Calculated properties

[HSE06 hybrid DFT] SnZnCs2Se4 (space group I-42m): formation energy = -0.95 eV/atom
[HSE06 hybrid DFT] InSbTe2 (space group P21/m) (remark: doubtful: it includes the strain energy of another functional's geometry): formation energy = -0.14 eV/atom
[MACE-MPA-0 (machine-learned potential)] ZnNi6Hf (space group P-6m2): formation energy = -0.28 eV/atom
[SCAN] AlV2TaNb2 (space group C2/m) (remark: doubtful: it includes the strain energy of another functional's geometry): formation energy = -0.12 eV/atom